Compound; System; Functional; Remark; Effective Hubbard correlation energy U of the defect [eV]
interstitial oxygen in low-density amorphous InGaZnO4 (5.53 g/cm³); at a site where it rests at charge 0 as a peroxide ion, with O bonded to Ga at 1.86 Å, and O bonded to Zn at 2.12 Å, Zn at 2.14 Å, In at 2.22 Å; r²SCAN; "a learned potential made the glass; not checked against measurements, and a related check on crystals missed; a single hole may be bound too weakly; one site in one model"; -0.53